DFT results

| compound | system | functional | remark | result |
|---|---|---|---|---|
| 2H-phase MoTe2 (P63/mmc) with 2% Nb-for-Mo substitution (dopant concentration 2.6×10²⁰ cm⁻³) | regular array of neutral impurities in a bulk layered crystal clamped at its undoped r2SCAN+rVV10 lattice | r²SCAN on r²SCAN+rVV10 geometries | the same calculation in HSE06 missed its lab check | change from spin-orbit coupling in the optical effective mass (undoped host with as many holes in rigid bands) -10 % |
| AlAs (F-43m) with Si on 3.12% of the Al sites (6.8×10²⁰ cm⁻³) | periodic array of neutral dopants, at the undoped r2SCAN lattice | DFT-r2SCAN | the same calculation in HSE06 missed its lab check | change from spin-orbit coupling in the optical effective mass (undoped host with as many electrons in rigid bands) 0.0 % |
| cubic BN (F-43m) doped with S on 3.12% of the N sites (2.7×10²¹ cm⁻³) | periodic dopants in charge state q = 0, undoped lattice parameters from r2SCAN | DFT-r2SCAN | the same calculation in HSE06 missed its lab check | change from spin-orbit coupling in the optical effective mass (undoped host with as many electrons in rigid bands) 0.0 % |
| ZnSe (F-43m) with a substitutional aluminum concentration of 1.4×10²¹ cm⁻³ (6.25% of the zinc sublattice) | periodic dopants in charge state q = 0, undoped lattice parameters from r2SCAN | DFT-r2SCAN | the same calculation in HSE06 missed its lab check | change from spin-orbit coupling in the optical effective mass (undoped host with as many electrons in rigid bands) 0.0 % |
| MgZnO2(Pmc21):Nb_Mg 12.5%, 2.6×10²¹ cm⁻³ | periodically doped ordered alloy, neutral impurities, r2SCAN cell parameters from before doping | DFT-r2SCAN | the same calculation in HSE06 missed its lab check | change from spin-orbit coupling in the optical effective mass (undoped host with as many electrons in rigid bands) 0.0 % |
| Si3Ge (P-4m2) with B on 0.521% of the Si sites (1.9×10²⁰ cm⁻³) | ordered alloy, periodic array of neutral dopants, site beside 4 Si, at the undoped r2SCAN lattice, site symmetry -42m | DFT-r2SCAN | the same calculation in HSE06 missed its lab check; another form is close in energy, and other methods may prefer it | change from spin-orbit coupling in the optical effective mass (undoped host with as many holes in rigid bands) 13 % |